Calculated properties

| Formula | System | Theory | Remark | Result |
|---|---|---|---|---|
| amorphous Ga-Zn oxide (Ga:Zn = 1:2) | Zn atom (bonded to 4 O; 3.96 Å from the defect) at an O vacancy (charge +2; the missing O was bonded to 1 Ga and 2 Zn; nearest metals Zn at 1.7 Å, Ga at 2.6 Å, Zn at 3.1 Å, Zn at 3.2 Å and Ga at 3.3 Å) | HSE06 on r2SCAN geometries | such values missed their lab check; a learned potential made the glass; the sign means little, as η is near 1 | electric quadrupole interaction constant C_Q(⁶⁷Zn) 15.7 MHz |
| transition state in the aqueous cleavage of the Hf-O bond of Hf(OH)3-OAl(OH)2(H2O) (a cluster model of doped or mixed HfO2) by water | 3 further explicit waters, in pure water, hydrolysis; at this point: Hf-O breaks | B3LYP-D4/C-PCM | - | magnitude of the unstable-mode frequency 88 cm⁻¹ |
| initially bare anatase TiO2(001), after adsorbing 10.9 HBr per nm² | 1.28 nm² cell | r2SCAN+rVV10 | a lower structure may exist; a rebuilt layer, which a real surface needn't reach; from a provisional projection; the starting surface has a lower form | ⟨ICOHP⟩ of H–O bonds, added H bound to 1 O -8.79 eV; ICOBI-derived mean bond order of H–O bonds formed by added H having 1 O in the first coordination shell 0.71 |
| cassiterite (SnO2) | Zn_{Sn} defect, spin state with total moment 2 μB for defect charge 0 and 1 μB for defect charge -1 | DD-r2SCAN | the same atoms are lower as another defect; the carrier changes its orbital on the way; from an extrapolated curve; such barriers missed their lab check, and real ones can be far lower | classical hole trapping barrier from configuration-coordinate potential energy curves, defect charge -1 before capture 0.03 eV |
| thermally activated atomic layer deposition of Rh on rhodium (100) from (η⁵-C5H5)Rh(1,5-COD), O3 and H2 dosed in that order | doses: 10 Pa for 2 s then 100 Pa for 10 s then 100 Pa for 10 s, with 5 s purges, cod: 1,5-cyclooctadiene | a mean-field microkinetic model on r2SCAN+rVV10//rev-vdW-DF2 (worse than guessing on published processes) | this model missed its lab check; the model has no sink for the precursor's carbon, so any that stays limits growth; saturation is unsure, as dense layers rebuild the surface; self-limited growth | net growth per cycle (GPC) of Rh at 200 °C 1.4 atoms/nm²; net growth per cycle (GPC) of Rh at 300 °C 1.6 atoms/nm²; net growth per cycle (GPC) of Rh at 400 °C 1.2 atoms/nm² |
| HI adsorbed on Ir(111) precovered with 1.9 (EtCp) per nm² | 1.61 nm² cell | r2SCAN+rVV10//rev-vdW-DF2 | the same calculation in rev-vdW-DF2 missed its lab check on clean surfaces | adsorption energy E_ads (negative = bound) -0.51 eV |
| the aqueous equilibrium [Mg(HSO4)(H2O)5]⁺ ⇌ [Mg(SO4)(H2O)5] + H⁺ | ligand, in any protonation state: sulfate | ωB97M-V/SMD//B3LYP-D4 with no outer waters and a literature proton hydration energy | this method missed its lab check; the method's mean absolute error on like measurements is 4.1 log units | pKa (25 °C) -3.0; standard Gibbs free energy change for the reaction at 25 °C -17.2 kJ mol⁻¹ |
| bare Cu(111) | C atom (bonded to 3 H and C; C-C 1.52 Å; one of 2 alike) of intact adsorbed Ti(OiPr)4, coverage 0.67 per nm² | RPBE ΔSCF on r2SCAN+rVV10 geometries | not checked against measurements; the hole is probably overscreened in this small cell; a charge-transfer final state, so the main line may lie higher | core-level C 1s binding-energy shift (relative to C bonded to 3 H and C in gaseous Ti(OiPr)4, after adding the adsorbate-free surface's work function) 0.85 eV |